First-principles data

r²SCAN gives P at the fcc Ir Σ5 (310)[001] symmetric tilt GB (X_Ir substitutional at the GB, distance to GB plane 1.8 Å, one X atom per 0.94 nm²) (remark: this method missed its lab check) an E_seg relative to a substitutional site in bulk Ir (negative if bound) of -1.49 eV.
r²SCAN predicts that Al segregant at the Ti-terminated Ir(111)/TiN(111) coincidence interface (interfacial solute density of one atom per 1.02 nm², 16:13 surface cells in coincidence at 13.9°, TiN side strained by 0.8% and 0.8%) (remark: not checked against measurements; an idealized interface, with no sites tried inside the TiN) has an E_seg at the most favorable segregation site, relative to a substitutional site in bulk Ir (negative if bound) of -0.04 eV.